| Crystal | Space group | Case | measured | Method | Result |
|---|---|---|---|---|---|
| HfI2 | #194 | - | - | r2SCAN+D4 | magnetization M 0.00 μB per atom |
| BeSn(BO3)2 | R-3 | - | - | HSE | V/N 8.4 Å³/atom |
| Ba3La4O9 | #146 | - | - | r²SCAN | V/N 19.8 Å³/atom |
| stibiocolumbite (NbSbO4) | - | - | density = 5.68 g/cm³ (stibiocolumbite) | r²SCAN | mass per unit volume 5.66 g/cm^3; energy relative to competing phases -33 meV/atom; cohesive energy 5.67 eV/atom |
| SbTe4 | #166 | (10-17) slab | - | r2SCAN+rVV10 | work function φ 4.51 eV |
| α-NaFeO2-type SrHfN2 | - | - | - | HSE | calculated E_gap 1.19 eV |
| Ta3N4 | I-4m2 | - | - | r2SCAN+rVV10 | ratio of the second-largest to the largest principal plasma energy 1; flat-surface solar absorptance 55 %; visible light transmittance of a film 10 nm thick 37 %; Q_LSP (−ε′/ε″) at 633 nm 0.00; reflectance (633 nm) 37 %; reflectance contrast between polarisations at 633 nm 1 points |
| LaMnTe4 | #129 | - | - | r2SCAN+rVV10 | mass per unit volume 6.01 g/cm^3; energy relative to competing phases 11 meV/atom; cohesive energy 3.97 eV/atom; density of states at the Fermi level 0.12 per eV per atom |
| Ba2BiCdO6 | #87 | (110) slab | - | r²SCAN | E_surf 0.65 J m⁻² |
| Mg6GeAsN2 | #225 | - | - | r²SCAN | V/N 15.1 Å³/atom |
| SrLa2Al2O7 | I4mm | temperature: 300 | - | r²SCAN | c-axis phonon thermal conductivity κ_ph at T = 300 K (Boltzmann transport equation, r²SCAN meta-GGA) 5.27 W/m-K |
| MgSnN2 | #33 | carriers: electrons, per-atom: 0.1 | - | r²SCAN | superconducting critical temperature T_c with 0.1 added electrons per atom in r2SCAN 7.0 K; superconducting T_c from an anisotropic r2SCAN calculation with 0.1 extra electrons/atom 7.3 K; e-ph coupling parameter for 0.1 excess electrons per atom using the r²SCAN functional 0.65; α²F-weighted log-average phonon energy from r2SCAN with 0.1 excess electrons per atom 24.3 meV |
| Li3Sc3Mo4S14 | P1 | - | - | r²SCAN | magnetization M 0.00 μB per atom |
| Y2W3O12 | P-1 | temperature: 300 | - | r²SCAN | largest principal value of the lattice thermal conductivity tensor at 300 K calculated with the r²SCAN functional 1.68 W/m-K; directionally averaged lattice thermal conductivity κ_l at 300 K for a monoisotopic composition (Peierls–Boltzmann equation, r2SCAN) 1.47 W/m-K; 4-phonon to total scattering rate ratio for heat-carrying modes (phonon BTE, r2SCAN, 300 K) 10.0 %; thermal-conductivity-weighted median phonon mean free path at 300 K from r2SCAN BTE calculations 11.4 nm; κ_L along a at 300 K (BTE, r2SCAN) 1.60 W/m-K; κ_L along b at 300 K (r2SCAN, phonon BTE) 1.49 W/m-K |
| LuAgMgTe3 | #160 | - | - | r²SCAN | ΔH_f -1.00 eV/atom |
| BiFeO3 | #8 | - | - | a switching path (energies and Berry phases in r2SCAN+U) | intrinsic coercive field 22.2 MV/cm |